Simulation summary

Ga2Mg3Bi3 in Fmmm by BEEF-vdW (remark: doubtful: the cell and its end members may not have kept one structure) → energy relative to the composition-weighted average of GaBi3 and GaMg3 in their Pm-3m forms -36.42 meV/atom